* Na2LaBiSe2S2 (space group P2/m): LDA (VWN) (remark: doubtful) electron band mass 0.37 m₀
* Hf4CN3 (space group Amm2): HSE06 hybrid DFT volume per atom 12.2 Å³/atom
* InCoBa2 (space group R3m): DFT (PBEsol) volume per atom 37.3 Å³/atom
* Hg3ZnS2Se2 (space group C2): Stillinger-Weber (force field) bulk modulus B0 64 GPa